Calculated properties

Y3InN [Pm-3m] was studied in r²SCAN, where its ΔE_f equals -1.2 eV per atom.
NaScMo2O8 [P-3m1] was studied in r²SCAN, where its ΔE_f equals -2.5 eV per atom.
Li2RuSi [F-43m] was studied in r²SCAN, where its ΔE_f equals -0.3 eV per atom.
Within r2SCAN+rVV10, Al3AsSe3 [Cm] is found to have a ΔE_f of -0.9 eV per atom.
CoAs [P63/mmc] was studied in r²SCAN, where its ΔE_f equals -0.2 eV per atom. In the lab, CoAs (Pnma) shows a formation enthalpy of -56.9 kJ/mol.
Within r2SCAN+rVV10, Ba2Cu2ZrS5 [C2/m] is found to have a ΔE_f of -1.7 eV per atom.
CaGeN2 [P2_12_12_1] was studied in r²SCAN, where its ΔE_f equals -0.8 eV per atom.
Within r2SCAN+rVV10, BiTh2AsN2 [P-4m2] is found to have a ΔE_f of -1.5 eV per atom.
PbGeCl2F2 [Cm] was studied in r²SCAN, where its ΔE_f equals -1.8 eV per atom.
Within r²SCAN, Rb2CdSiO4 [P21] is found to have a ΔE_f of -2.2 eV per atom.
Within r2SCAN+rVV10, NiIr7 [P-6m2] is found to have a ΔE_f of 0.0 eV per atom.
Within rev-vdW-DF2, TiSBr [Pmmn] is found to have a ΔE_f of -1.4 eV per atom.
Within r²SCAN, KTi3Bi3Te [R-3m] is found to have a ΔE_f of -0.5 eV per atom.
Within r²SCAN, PtAu [P4/mmm] is found to have a ΔE_f of 0.1 eV per atom.
Th2SiO6 [C2] was studied in r2SCAN+rVV10, where its ΔE_f equals -3.8 eV per atom.
Within r2SCAN+U, RbNaNiF6 [F-43m] is found to have a ΔE_f of -2.3 eV per atom.
ThCuPO [R-3m] was studied in r²SCAN, where its ΔE_f equals -2.1 eV per atom.
Li2TiCl6 [P-31m] was studied in r2SCAN+rVV10, where its ΔE_f equals -2.0 eV per atom.
Within optB86b-vdW, Hg4(BF4)F [Cm] is found to have a ΔE_f of -1.7 eV per atom.
LiCuAl6 [Fm-3m] was studied in r²SCAN, where its ΔE_f equals 0.0 eV per atom.
Within r²SCAN, LiLaSb2 [I4/mmm] is found to have a ΔE_f of -1.0 eV per atom.
Within r²SCAN, La3Pt4 [I-43d] (no spin) is found to have a ΔE_f of -1.2 eV per atom.
Within r2SCAN+U, KNi2CoO6 [P-31m] is found to have a ΔE_f of -1.2 eV per atom.
Within r2SCAN+D4, Zr4O2N3F3 [P1] is found to have a ΔE_f of -3.1 eV per atom.
Within r2SCAN+rVV10, rhombohedral Cr2S3 [R-3] is found to have a ΔE_f of -1.1 eV per atom. Measurements on Cr2S3 (phase not stated) find a formation enthalpy of -110 kcal/mol (298 K).
Within optB86b-vdW, NaZnP [Pnma] is found to have a ΔE_f of -0.4 eV per atom.
Within r²SCAN, Y2InSi2 [P4/mbm] is found to have a ΔE_f of -0.7 eV per atom.
Within r²SCAN, Sc2FePd [Fm-3m] is found to have a ΔE_f of -0.4 eV per atom.
KCoO2 [P6_3/mmc] was studied in r2SCAN+U, where its ΔE_f equals -1.4 eV per atom.
ThRhH3 [Pm-3m] was studied in r²SCAN, where its ΔE_f equals -0.5 eV per atom.
Li4BaZn4 [P-3m1] was studied in GGA-PBEsol, where its ΔE_f equals -0.1 eV per atom.
Sr2MgNi3N3 [Amm2] was studied in r²SCAN, where its ΔE_f equals -0.5 eV per atom.